DFT results

A sheet of Sn4SeS3Te4 was studied in PBE, where its WF equals 5.15 eV.

Within PBEsol, a film with its surfaces parallel to the (001) planes of Ni1 Si1 (ca. 8 Å thick, outermost nickel exchanged for platinum) is found to have a WF of 4.74 eV.

a (11-20)-oriented Se1 V1 surface in P6_3/mmc (5.5-Å-thick slab) was studied in HSE03 (remark: not the ground state; doubtful: this k-mesh is coarse for a metal), where its WF equals 4.39 eV.

A film with its surfaces parallel to the (0001) planes of Hg3 Li1 (ca. 7 Å thick, outermost mercury exchanged for gold) was studied in r2SCAN, where its WF equals 4.29 eV.

A film with its surfaces parallel to the (110) planes of B1 N1 (ca. 8 Å thick, outermost boron exchanged for indium) was studied in PBEsol, where its WF equals 4.01 eV.

Within PBEsol, the (001) surface of Ti2VN3 in I4/mmm (6.3 Å film) is found to have a WF of 3.02 eV.

a (11-20)-oriented Bi2 Ni1 Pd1 surface in P-3m1 (4.3-Å-thick slab) was studied in PBE, where its WF equals 3.81 eV.

A sheet of CuGaO2 in R3m (2 layers) was studied in LDA (remark: doubtful), where its WF equals 5.16 eV.

Within PBE, the (100) surface of PtNi6 in C2/m (10.0 Å film) is found to have a WF of 4.22 eV.

A film with its surfaces parallel to the (0001) planes of In3 Ni2 (approximately 11 Å thick) was studied in PBEsol, where its WF equals 4.17 eV.

Within PBE, a film with its surfaces parallel to the (11-20) planes of C2 Nb1 Si1 (approximately 8 Å thick) is found to have a WF of 3.98 eV.

Within PBEsol, a (11-20)-oriented Ge2 Pb1 Si1 surface in R3m (8.3-Å-thick slab) is found to have a WF of 4.60 eV.